Simulation summary

At the r²SCAN level, Cu₄LaSr in Pmmm shows a permittivity at 633 nm (ε1) of -8.4 and a permittivity at 633 nm (ε2) of 9.4.
At the r2SCAN+rVV10 level, NiCa₂ in C2/m shows a permittivity at 633 nm (ε1) of -5.7 and a permittivity at 633 nm (ε2) of 13.
According to r²SCAN, Ti3Mo2In in P4/mmm has a permittivity at 633 nm (ε1) of 2.3 and a permittivity at 633 nm (ε2) of 24.
According to r²SCAN, ZnRuY₃ in Fmmm has a permittivity at 633 nm (ε1) of -0.68 and a permittivity at 633 nm (ε2) of 18.
According to r²SCAN, Sr5CaAg6 in Immm has a permittivity at 633 nm (ε1) of 0.45 and a permittivity at 633 nm (ε2) of 8.1.
At the r²SCAN level, AlGaPdBa in R3m shows a permittivity at 633 nm (ε1) of -3.3 and a permittivity at 633 nm (ε2) of 7.1.
At the r²SCAN level, Sc12Cu6In in Im-3 shows a permittivity at 633 nm (ε1) of -6.3 and a permittivity at 633 nm (ε2) of 17.
According to r²SCAN, Hf3Rh2PdGaAl2 in Amm2 has a permittivity at 633 nm (ε1) of 7.5 and a permittivity at 633 nm (ε2) of 25.
At the r²SCAN level, Pd₄Mg₃ in R-3 shows a permittivity at 633 nm (ε1) of -10 and a permittivity at 633 nm (ε2) of 14.
At the r²SCAN level, pyrite-type SiAs2 in Pa-3 shows a permittivity at 633 nm (ε1) of 21 and a permittivity at 633 nm (ε2) of 20.
According to r²SCAN, Pd8Al2Sn in Immm has a permittivity at 633 nm (ε1) of -7.9 and a permittivity at 633 nm (ε2) of 21.
At the r²SCAN level, La₂CaSr in R3m shows a permittivity at 633 nm (ε1) of -7.1 and a permittivity at 633 nm (ε2) of 15.
According to r²SCAN, CuCoZrSc in F-43m has a permittivity at 633 nm (ε1) of -4.0 and a permittivity at 633 nm (ε2) of 17.
At the r²SCAN level, Ir₃Hf₂Mg₂ in R-3m shows a permittivity at 633 nm (ε1) of -1.9 and a permittivity at 633 nm (ε2) of 16.
According to r2SCAN+rVV10, Nb₂AuTe₄ in C2/m has a permittivity at 633 nm (ε1) of 9.7 and a permittivity at 633 nm (ε2) of 15.
At the r²SCAN level, MgPd3H in Pm-3m shows a permittivity at 633 nm (ε1) of 0.54 and a permittivity at 633 nm (ε2) of 21.
According to r2SCAN+rVV10, Cd₂Ba₅Sb₅F in Cmcm has a permittivity at 633 nm (ε1) of 15 and a permittivity at 633 nm (ε2) of 6.7.
According to r²SCAN, TiZrSbP in P-6m2 has a permittivity at 633 nm (ε1) of 5.8 and a permittivity at 633 nm (ε2) of 17.
At the r²SCAN level, Ba3Au3Ga2 in Cmcm shows a permittivity at 633 nm (ε1) of -3.6 and a permittivity at 633 nm (ε2) of 14.
At the r²SCAN level, Lu3Pd5 in Cmcm shows a permittivity at 633 nm (ε1) of -1.7 and a permittivity at 633 nm (ε2) of 15.
At the r2SCAN+rVV10 level, Si₂Se in Cmcm shows a permittivity at 633 nm (ε1) of 11 and a permittivity at 633 nm (ε2) of 1.7.
According to r²SCAN, NiSrAs in P-6m2 has a permittivity at 633 nm (ε1) of 2.3 and a permittivity at 633 nm (ε2) of 6.7.
According to r²SCAN, ScAg2Ga in F-43m has a permittivity at 633 nm (ε1) of -2.3 and a permittivity at 633 nm (ε2) of 12.
At the r²SCAN level, Al₂FeY in Cmcm shows a permittivity at 633 nm (ε1) of 0.30 and a permittivity at 633 nm (ε2) of 20.
According to r²SCAN, InAuAg₄ in Cmmm has a permittivity at 633 nm (ε1) of -18 and a permittivity at 633 nm (ε2) of 7.0.
At the r²SCAN level, Ga₈Cu₂Ni₃ in Cmmm shows a permittivity at 633 nm (ε1) of -5.5 and a permittivity at 633 nm (ε2) of 16.
At the r²SCAN level, ScZrPSe in R3m shows a permittivity at 633 nm (ε1) of 1.5 and a permittivity at 633 nm (ε2) of 9.0.
According to r²SCAN, TaSn2 in Fddd has a permittivity at 633 nm (ε1) of 6.5 and a permittivity at 633 nm (ε2) of 20.
At the r²SCAN level, GaIrCu₂ in P4/mmm shows a permittivity at 633 nm (ε1) of -7.3 and a permittivity at 633 nm (ε2) of 18.
At the r2SCAN+rVV10 level, Y₈NTe₄Se₃ in R-3m shows a permittivity at 633 nm (ε1) of 0.54 and a permittivity at 633 nm (ε2) of 8.4.
According to r²SCAN, AcPtSn2 in Cmcm has a permittivity at 633 nm (ε1) of 2.1 and a permittivity at 633 nm (ε2) of 17.
At the r²SCAN level, Rh₄MgLa₂Ge₃ in P-4m2 shows a permittivity at 633 nm (ε1) of 3.8 and a permittivity at 633 nm (ε2) of 17.